First-principles data

| Formula | Case | Method | Remark | Binding energy versus interstitial F 7.0 Å into amorphous InGaZnO4, positive if bound, p-type limit with EF at the a-InGaZnO4 VBM [eV] |
|---|---|---|---|---|
| Sn on Ga's site with added F near the interface of amorphous SiO2 on amorphous InGaZnO4 (model 2) | 2.5 Å into the a-InGaZnO4 from interface 1 | DFT-HSE06 | one site in one model; includes a wider rearrangement of the stack; not checked against measurements | 1.36 |